First-principles data

Li2CoS2 (I-4m2) | r2SCAN+rVV10 | crystal density: 2.78 g/cm^3 | E_hull (compound itself excluded from the hull): 178 meV per atom | cohesion energy: 3.80 eV/atom
Hf9Se (No. 187) | r²SCAN | E_form: -0.24 eV/atom
LiCoPdF6 (No. 146) | GGA-PBE | E_form: -1.82 eV/atom
sodium tetraiodoindate (No. 82) | GGA-PBE | E_form: -0.78 eV/atom
WC-type zirconium monotelluride | r2SCAN+rVV10 | crystal density: 7.57 g/cm^3 | E_hull (compound itself excluded from the hull): -53 meV per atom | cohesion energy: 5.32 eV/atom | total density of states (TDOS) at EF: 0.12 per eV per atom
CsCr3S5 (No. 12) | GGA-PBE | calculated VBM–CBM gap: 0.55 eV
GeNb2O7 (No. 13) | r²SCAN | E_form: -2.52 eV/atom
Ba2RuH6 (No. 225) | HSE06 | E_form: -0.69 eV/atom
YPtIn2 (No. 63), compare: elements | RPBE | RPBE equilibrium volume: 23.08 A^3/atom | energy of formation E_f at the RPBE level: -0.723 eV/atom
Ba2RuO3(BO3) (P4bm) | r²SCAN | E_form: -2.38 eV/atom
La6Mn4P4O7 (No. 115) | r²SCAN | crystal density: 5.57 g/cm^3 | E_hull (compound itself excluded from the hull): 30 meV per atom | cohesion energy: 5.88 eV/atom
Li8Pb3 (No. 166) | r²SCAN | crystal density: 5.41 g/cm^3 | E_hull (compound itself excluded from the hull): -2 meV per atom | cohesion energy: 2.31 eV/atom | total density of states (TDOS) at EF: 0.19 per eV per atom
NaLaMn2O6 (Imma) | GGA-PBE | maximum atomic magnetic moment μ_max: 2.35 μ_B | magnetization: 0.00 T | magnitude of the spin polarisation P at the Fermi energy: 0.0 % | energy by which FM order is favored over the best competing order: -4 meV per magnetic atom
Lu3Ni3Bi4 (No. 220) | r²SCAN | crystal density: 11.65 g/cm^3 | E_hull (compound itself excluded from the hull): 107 meV per atom | cohesion energy: 4.12 eV/atom | total density of states (TDOS) at EF: 0.47 per eV per atom
RbC8I (No. 44) | HSE06 | calculated VBM–CBM gap: 0.00 eV
Gd2Ge2WSiO12 (No. 5) | r2SCAN+U (remark: the magnetic order is undecided) | magnetization: 0.78 T | energy by which FM order is favored over the best competing order: 0.0 meV per magnetic atom
RbEuF3 (No. 62) | GGA-PBE | E_form: -3.30 eV/atom
TlZrSe2 (No. 194), ISPIN = 1 | r²SCAN | mean atomic volume: 25.4 A^3/atom
Ba2Sr2NiO5 (R-3m) | r2SCAN+U | calculated Eg^dir: 2.77 eV
Cs5Tl4I9 (No. 139) | GGA-PBE | calculated VBM–CBM gap: 2.99 eV
silicon(IV) oxide (No. 40), start: r²SCAN | GW (G0W0 from r2SCAN) | calculated VBM–CBM gap: 9.68 eV; vs measured: SiO2 (phase not stated): band gap = 9.0 eV (indirect)
Li2MgS2 (Cm) | r²SCAN | E_form: -1.53 eV/atom
Cs6FeCrS6 (Cm) | r²SCAN | E_form: -1.23 eV/atom
niobium diantimonide (No. 12) | r²SCAN | crystal density: 8.13 g/cm^3 | E_hull (compound itself excluded from the hull): -99 meV per atom | cohesion energy: 4.16 eV/atom | total density of states (TDOS) at EF: 0.12 per eV per atom; vs measured: density = 8.22 g/cm³ (monoclinic)